Formula, System, Method, Remark, net Bader charge on the Hf atom [e], Total ligand charge from Bader analysis [e], Outward displacement of the Hf atom [Å], Shortest hafnium–surface bond length [Å], "CN of Hf to the surface (remaining bonds, excluding ligands)"
(-111) surface of HfF4, "top Hf atom (originally bonded to 6 F) carrying 2 C2H5 (the surface has 2 F fewer), simulation cell with a 1.78 nm² cross-section parallel to the surface", r2SCAN+rVV10, -, 2.60, -0.98, 0.02, 2.07, 4
amorphous HfOF2, "top Hf atom (originally bonded to 6 F) carrying 2 acac (the surface has 2 F fewer), 1.39 nm² cell", r2SCAN+rVV10, a state may be metastable; one site of one small amorphous model, 2.87, -1.21, 0.18, 2.05, 4
"fluorinated monoclinic HfO2(-111), with 18.3 F per nm²", "top Hf atom (originally bonded to 6 F; already out on the surface, 6.3 Å from its lattice site) carrying 1 CH3CN, in a rebuilt form of the surface, 1.31 nm² cell", r2SCAN+rVV10, "the surface has many rebuilt forms, and lower ones may exist; the surface is metastable, as it has a lower form", 2.86, 0.12, -0.57, 2.09, 4